| compound | system | method | O-Al distance (additional bond between the two reactants) [Å] | O-Al Mayer bond order (additional bond between the two reactants) | total Hirshfeld charge on the first reactant's atoms [e] |
|---|---|---|---|---|---|
| reactant complex of the gas-phase ligand exchange MoO2(acac)2 + AlH3 → MoH(O)2(acac) + AlH2(acac) | singlet; acac: acetylacetonate | ωB97X-V | 1.93 | 0.50 | 0.34 |